Simulation summary

In3PAsSb (space group Pm) by DFT-r2SCAN → shortest Sb–neighbor distance in the first coordination shell 2.774 Å, maximum distance from Sb to its first-shell neighbors 2.812 Å
antimony telluride (Sb2Te3) (space group R-3c), +2% strain applied along the [1-100] axis by DFT-r2SCAN (remark: doubtful: the cells may differ in a second way, such as a distortion that only some of them made, so their differences needn't come from the stated change) → shortest Sb–neighbor distance in the first coordination shell 2.908 Å
trizinc diantimonide (Zn3Sb2) (space group C2/m) by DFT-r2SCAN → shortest Sb–neighbor distance in the first coordination shell 2.580 Å, maximum distance from Sb to its first-shell neighbors 3.433 Å
C8H7SbTe2 (space group P21) by r2SCAN+D3(BJ) → shortest Sb–neighbor distance in the first coordination shell 1.775 Å, maximum distance from Sb to its first-shell neighbors 1.775 Å